When gaseous NiCl2(AsH3) (name: (arsine)dichloronickel) is calculated with ωB97X-D3(BJ), the r(Ni-Cl) (center to ligand) is 2.122 Å, the distance between Ni and As is 2.414 Å, the θ_min(As–Ni–Cl) is 97 °, the θ_max(As–Ni–Cl) is 102 ° and the Cl–Ni–Cl angle is 161 °.
When an N atom (in C9H24HfN3; bonded to 2 C and Hf) of the adsorbed product of the step Hf(NEtMe)4 → Hf(NEtMe)3* + NEtMe* on clean TiN(100) surface (adsorbate coverage of 0.86 per nm²) is calculated with PBEsol ΔSCF on r²SCAN+rVV10 geometries (remark: its lab check passed, but had no case like this; the product may have lower forms; the hole is probably overscreened in this small cell), the Fermi-referenced N 1s XPS binding energy calibrated to a single measured peak is 399.10 eV and the N 1s core-level shift with respect to the substrate line is 1.67 eV.
We ran r2SCAN on an iridium interstitial in alpha-Al2O3 (charge -1, atom: O with 3 Al at 1.82 to 2.01 Å, 1 Ir at 1.99 Å and 2 O at 2.17 to 2.32 Å, part of the defect) and found that its net Bader charge on O in the ground state is -1.44 e and its shift in the QTAIM atomic charge of O from its value in the defect-free crystal is 0.23 e.
We ran r²SCAN+rVV10 on lone Ta adatom on a suspended 1T-PtSe2 sheet, one layer thick, with a single Pt vacancy (adatom arriving from the upper side, at its relaxed position, 47-atom periodic layer) and found that its HOMO energy referenced to vacuum at the atom-bearing face is -4.87 eV and its lowest unoccupied level relative to vacuum on the atom side is -4.50 eV.
When the reaction BuSH → SBu* + H* (by S-H scission; BuSH = butanethiol) on amorphous TiO2 with 4.1 OH/nm² (lateral cell area: 1.46 nm²) is calculated with r²SCAN+rVV10 (remark: not checked against measurements; one patch of a glass that a learned potential made; the product is barely a minimum), the ΔEr for forming the adsorbed products from the non-interacting reactants is -0.82 eV.
We ran optB88-vdW//rev-vdW-DF2 on the step in which adsorbed Ni(C2H5)Cl and adsorbed H react to give adsorbed NiCl and adsorbed C2H6 on Al/Ni-terminated NiAl(110) (remark: this method puts whole depositions too far uphill) and found that its reaction energy at infinite separation of the adsorbed species is -0.29 eV.
When the reaction Rh(acac)(cod)* + O* → Rh(CH3C(O)CHC(CH2)O)(cod)* + OH* on Rh(111) (acac: acetylacetonate, cod: 1,5-cyclooctadiene) is calculated with optB88-vdW//rev-vdW-DF2 (remark: this method puts whole depositions too far uphill), the reaction energy at infinite separation of the adsorbed species is 0.03 eV.
When an O vacancy near the interface of amorphous HfO2 on amorphous Al2O3 (0.5 Å into the amorphous HfO2 from interface 2, at a site bonded to 1 Al + 3 Hf) is calculated with TASK (remark: one site in one model; shallow levels aren't counted; a lower structure may be missing), the stable charge state at the VBM of amorphous HfO2 is 2 e and the equilibrium charge state at EF = EC in a-HfO2 is -2 e.
We ran scalar-relativistic r²SCAN on an isolated pair of neutral He and Hg atoms (lowest electronic state found, the interaction energy over the bare nuclei's repulsion) (remark: not checked against measurements) and found that its screening function χ at an internuclear separation of 0.1 Å is 0.423, its screening function χ at an internuclear separation of 0.125 Å is 0.360, its screening function χ at an internuclear separation of 0.15 Å is 0.307, its screening function χ at an internuclear separation of 0.2 Å is 0.227, its screening function χ at an internuclear separation of 0.25 Å is 0.175 and its screening function χ at an internuclear separation of 0.3 Å is 0.139.
We ran PBEsol on the band of the Si-C stretch of CH3 bonded to Si (mixed with the rock of CH3 bonded to Si; bend of NH bonded to two Si; one mode per cell) at the reacting site after the step N-H* + SiMe3Cl → N-SiMe3* + HCl on (0001)-oriented β-Si3N4 with 6.0 NH2 and 6.0 NH surface species per nm² (lateral cell size 1.5 nm²) (remark: not checked against measurements; the product may have lower forms; less sure, as it couples to atoms that were held) and found that its infrared intensity per cell for polarization perpendicular to the surface is 0.2 km/mol.
When an O atom (bonded to 1 In and 2 Ga at 1.85 to 2.05 Å) in amorphous In-Ga oxide (In:Ga = 1:1) (defect-free, quenched sample 1) is calculated with HSE06 on r²SCAN geometries (remark: such values missed their lab check; a learned potential made the glass), the ¹⁷O quadrupolar coupling constant C_Q is 5.92 MHz.
We ran harmonic transition-state theory on r²SCAN+rVV10//rev-vdW-DF2 on the reaction Ir(hfac)(CO)2* + O* → Ir(CO)2* + CF3C(O)2CHC(CF3)O* on Ir(111) (hfac: hexafluoroacetylacetonate) (remark: the same calculation in rev-vdW-DF2 missed its lab check on barriers; only an estimate, as no saddle converged) and found that its log10 of the forward rate constant in s⁻¹ at 200 °C, per site at unit coverages is -9.5, its log10 of the forward rate constant in s⁻¹ at 300 °C, per site at unit coverages is -5.3, its log10 of the forward rate constant in s⁻¹ at 400 °C, per site at unit coverages is -2.3 and its log₁₀(k_−1/s⁻¹), reverse step, per site with θ = 1 for each reacting adsorbate, T = 300 °C is -2.6.
We ran r²SCAN+rVV10 on wurtzite Al0.67Sc0.33N with Ti on 8.33% of the cation sites and C on 8.33% of the anion sites (stress-free, one quasi-random Al28Sc16Ti4C4N44 cell) and found that its static dielectric tensor component ε11 = ε22 at constant strain (3 ∥ c) is 10.51 and its c-axis static dielectric constant, strain-clamped is 15.61.
We ran r²SCAN+rVV10 on a surface O atom (bonded to H and Si, and to Al of the adsorbate; 3.4 Å below the adsorbate-free surface's top heavy atom) beside intact adsorbed AlEt3 on (101)-oriented α-cristobalite SiO2 with surface concentrations of 2.4 × 10¹⁴ OSi(CH3)3/cm² and 2.4 × 10¹⁴ OH/cm² (adsorbate coverage of 0.61 per nm²) (remark: one of several forms of this termination) and found that its d(O–H) is 0.97 Å, its d(O–Si) is 1.67 Å and its substrate–adsorbate bond distance d(O–Al) is 2.00 Å.
We ran r²SCAN-D4//ωB97X-D3(BJ) on the gas-phase electron-impact dissociative ionization e + ZrCl3I → ZrCl2I⁺ + Cl + 2e (remark: not checked against measurements) and found that its thermochemical onset at 0 K is 12.54 eV.
When Al_Ta-V_Ta pair in Al-Ta compound Al3Ta (space group #139) (Strukturbericht D0_22) is calculated with r2SCAN (remark: not checked against measurements), the ΔVm (c axis) is 8.7 Å³, the ν* (Vineyard), ∥ c is 810 THz and the magnitude of the imaginary frequency at the saddle point along c is 3.0 THz.
When substitutional Si_(1−x)Sb_x (Fd-3m, x = 3.12%, [Sb] = 1.5×10²¹ cm⁻³) (periodically repeated neutral dopants, lattice constants fixed at the undoped r2SCAN values, no SOC) is calculated with r2SCAN (remark: the same calculation in HSE06 missed its lab check), the Fermi level position above the VBM is 1.105 eV, the m*_opt (electrons) is 0.367 m_0 and the bare free-carrier plasmon energy is 2.41 eV.
We ran r²SCAN+rVV10 with HSE06 band edges on a molybdenum interstitial in 1T-HfS2 (remark: a lower state may be missing; such peaks were too low in GaN) and found that its vertical emission energy for radiative electron capture by the +3 state is 0.72 eV.
When bilayer H-MoTe2 with 3R-type AbA BcB stacking (compressive normal stress of 0.5 GPa across the layers, letters run bottom to top, capital letters denote anions) is calculated with rev-vdW-DF2 (remark: not checked against measurements), the out-of-plane potential difference (top minus bottom, in vacuum) is -66.0 mV, the interlayer shear mode (SM) frequency for rigid layers is 17.8 1/cm, the rigid-layer breathing mode frequency is 27.4 1/cm, the splitting between the two highest valence bands at K is 78 meV and the difference in mean electrostatic potential at the atomic sites (upper layer minus lower) is -62.0 mV.
We ran r²SCAN+rVV10//rev-vdW-DF2 on the loss of one F atom from adsorbed MoF6 to the Mo(110) surface, leaving MoF5* and F*, at a NH precoverage of 10.7 per nm² (simulation cell of 1.12 nm² in the surface plane) (remark: the same calculation in rev-vdW-DF2 missed its lab check on clean surfaces' barriers; any barrier to entering the layer is left out; DFT didn't follow the whole path) and found that its apparent activation barrier, referenced to the gas-phase reactant is -2.44 eV.
We ran ωB97M-V//PBE0-D3(BJ) on the gas-phase reaction Ag(dmp) → Ag + dmp (dmp: 3-dimethylaminopropyl) (remark: not checked against measurements) and found that its reaction enthalpy for bond cleavage at 298 K is 179.5 kJ mol⁻¹, its free energy change ΔG for the reaction at 298 K, 1 bar is 137 kJ mol⁻¹, its free energy change ΔG for the reaction at 500 K, 1 bar is 108 kJ mol⁻¹ and its free energy change ΔG for the reaction at 700 K, 1 bar is 77 kJ mol⁻¹.
We ran ωB97M-V/C-PCM//B3LYP-D4 with no outer waters on the aqueous equilibrium [Ge(OH)5]⁻ + C6H8O7 ⇌ [Ge(C6H5O7)(OH)2(H2O)]⁻ + 2 H2O (ligand, in any protonation state: citrate) (remark: not checked against measurements, and ωB97M-V/SMD's mean absolute error on binding constants is 8.1 log units) and found that its base-10 logarithm of the equilibrium constant at 25 °C is 13.8.
When an O atom (bonded to 2 In and 1 Ga; 2.06 Å from the defect) at an O vacancy (charge +2; the missing O was bonded to 1 Ga and 3 Zn; nearest metals Ga at 1.8 Å, Zn at 2.0 Å, Zn at 2.2 Å, Zn at 2.7 Å and In at 3.6 Å) in a-In–Ga–Zn–O with cation ratio In:Ga:Zn = 2:1:2 is calculated with LAK on r²SCAN geometries (remark: such values missed their lab check; a learned potential made the glass), the ¹⁷O quadrupolar coupling constant C_Q is 4.43 MHz.
When the reaction [CH3O3S]* + HfCp(NMe2)3 → NMe2* + [CH3O3S]Hf(C5H5)(NMe2)2* (HfCp(NMe2)3 = (cyclopentadienyl)tris(dimethylamido)hafnium) at a full inhibitor layer of methanesulfonic acid (bound by MeSO3H → CH3SO3* + ½ H2; 5.7 per nm²) on bare ruthenium(0001) (lateral cell area: 1.57 nm²) is calculated with optB88-vdW//r²SCAN+rVV10 (remark: not checked against measurements; from a constrained structure, not a true saddle; its electronic state is in doubt), the energy of the transition state with respect to the separated reactants is 5.46 eV and the ETS − EIS, with the adsorbed state as initial state (IS) is 6.38 eV.